With RPBE//rev-vdW-DF2, we obtain for the reaction Ru(C2H5)Cp(CO)* → RuCp(CO)* + C2H5* on Ru(10-11) (remark: a bond is so stretched that an adsorbate may be little more than its pieces; the barrier may be far too high, as the path may not begin at the reactant's lowest pose; the path may not begin at the reactant's pose) an Ea from the adsorbed reactant of 1.20 eV.
Calculations on the reaction SiF3CH3* → CH3* + SiF3* on Mo(110) with RPBE//rev-vdW-DF2 (remark: the saddle is mainly another motion than the bond's breaking; the reactant is unbound in this method, so this means little) yield an Ea from the adsorbed reactant of 0.87 eV.
With RPBE//rev-vdW-DF2, we obtain for Ir(CH₂CHCH₂)₂(CH₂CCH₂)(a) → Ir(CH₂CHCH₂)₂(a) + CH₂CCH₂(a) on the iridium (111) surface (remark: only an estimate, as no saddle converged; further bonds break past the saddle) an Ea from the adsorbed reactant of 0.01 eV.
Calculations on the reaction SiHF2* → SiHF* + F* on Si-terminated tetragonal MoSi2(112) with RPBE//rev-vdW-DF2 (remark: the saddle is mainly another motion than the bond's breaking) yield an Ea from the adsorbed reactant of 0.67 eV.
With optB88-vdW//rev-vdW-DF2, we obtain for the reaction Rh(hfac)(CO)2* → Rh(hfac)(CO)* + CO* on Rh(111) (hfac: hexafluoroacetylacetonate) (remark: the same calculation in rev-vdW-DF2 missed its lab check) an Ea from the adsorbed reactant of 0.38 eV and an energy of the activated complex relative to the reactant in the gas phase of -3.04 eV.